Calculated properties

Q: What does LAK give for BePd2 (space group I4/mmm)?
A: The near-Fermi-level density of states (DOS, window half-width ≈ 0.2 eV) is 0.309 states/eV per atom and the average Fermi velocity is 8.458 10⁵ m/s.

Task: estimate the GGA-PBEsol result for Na2SrBiF (space group P4/mmm).
Answer: volume per atom 23.8 Å^3/atom

Task: estimate the HSE result for MgCu2SiSTe3 (space group Cm).
Answer: conduction-band effective mass 0.20 m_e

Q: What does optB88-vdW give for W3Mo3SnGe (space group R3) (remark: doubtful: it includes the strain energy of another functional's geometry)?
A: The ΔHf is 0.28 eV atom⁻¹.

Q: What does rev-vdW-DF2 give for Hf2GaSb3 (space group P-4m2)?
A: The volume per atom is 22.1 Å^3/atom.

Task: estimate the rev-vdW-DF2 result for TiPd2Cu (space group I4/mmm).
Answer: near-Fermi-level density of states (DOS, window half-width ≈ 0.2 eV) 0.497 states/eV per atom and average Fermi velocity 3.986 10⁵ m/s

Q: What does GGA-PBEsol give for K3Ag3Sb2 (space group R-3m) (remark: doubtful: two programs disagree under PBEsol)?
A: The ν_VRH is 0.287, the transverse acoustic velocity vT in polycrystalline form is 1.525 km/s and the Debye temperature from elastic constants is 163.1 K.

Q: What does GGA-PBEsol give for CaZnPb (space group P63mc) (at 0.5 GPa)?
A: The unit-cell parameter a is 4.692 angstrom, the cell length c is 7.501 angstrom, the crystallographic density Dx is 7.260 g/cm³, the mean nearest-neighbour (NN) spacing is 2.883 angstrom and the average distance from the Pb site to its 10 nearest neighbors is 3.124 angstrom.